Simulation summary

the LiSrAs (001) surface (Pnma) was studied in r²SCAN, where its surface formation energy equals 0.74 J/m^2.
NaAlSnS$_4$ (I$\bar{4}$) was studied in HSE06, where its calculated E$_g$ (direct) equals 3.88 eV, its density equals 2.67 g/cm^3 and its decomposition energy (negative if stable) equals 12 meV/atom.
La$_2$CrO$_6$ (C2/c) was studied in HSE06, where its HSE06 BTE lattice thermal conductivity κ$_L$ in the best-conducting direction at 300 K equals 2.30 W/m·K.
LaPdGa6 (P4/mmm) was studied in r²SCAN, where its r2SCAN square-wire resistivity ρ (w = 8 nm, T = 300 K) equals 36.8 μΩ-cm.